DFT results

When orthorhombic gallium hafnium nitride GaHfN in Cmcm, no. 63 is calculated with DFT-r2SCAN, the formation energy is -0.96 eV/atom. When monoclinic lanthanum yttrium hafnium selenide LaYHfSe5 in P21/c, no. 14 is calculated with r2SCAN+rVV10, the formation energy is -1.99 eV/atom. When monoclinic Hf-Fe-Co-Al compound HfFe2Co2Al8 in C2/m, no. 12 is calculated with DFT-r2SCAN, the formation energy is -0.40 eV/atom. We ran DFT-r2SCAN on orthorhombic sodium strontium calcium fluoride NaSrCaF5 in P212121, no. 19 and found that its formation energy is -3.87 eV/atom. We ran rev-vdW-DF2 on orthorhombic molybdenum sulfide MoS4 in Cmmm, no. 65 and found that its formation energy is 0.06 eV/atom. We ran DFT-r2SCAN on orthorhombic scandium rhodium oxide Sc2RhO5 in Pmn21, no. 31 and found that its formation energy is -2.69 eV/atom. We ran DFT-r2SCAN on monoclinic cobalt selenide Co3Se4 in P21/m, no. 11 and found that its formation energy is -0.19 eV/atom. When Co0.75Se (alloy, γ) is measured, the formation enthalpy is -54.5 kJ/mol (298.15 K, recalculated from 700 K with estimated heat capacity, electrochemical cell EMF). We ran DFT-r2SCAN on Mg3InN3 in P2/m and found that its formation energy is -0.63 eV/atom.